Calculations on the Au₃Pd overlayer on the Ir(111) substrate at 150 °C with RPBE harmonic vibrations yield a C-O bond stretching frequency of CO in the on-top position of 2065 cm^-1.

Calculations on Rh/Co/Ru(0001) at −0.2% strain, 190 °C with RPBE harmonic vibrations yield a C-O bond stretching frequency of CO in the on-top position of 2020 cm^-1.

With RPBE harmonic vibrations, we obtain for the Pt₃Sn/Ru/Pt(111) heterostructure subjected to −2% strain at T = 100 °C a C-O bond stretching frequency of CO in the on-top position of 2056 cm^-1.